Calculations on WN [P63mc] with DFT-r2SCAN yield a density of states within about 0.2 eV of the Fermi level of 0.675 states/eV per atom, a mean Fermi velocity of 4.016 10⁵ m/s and an energy relative to the Pnma structure of 124.1 meV/atom.
Calculations on PdAgCuO4 [Imma] with SOGGA yield a calculated band gap of 0.0 eV.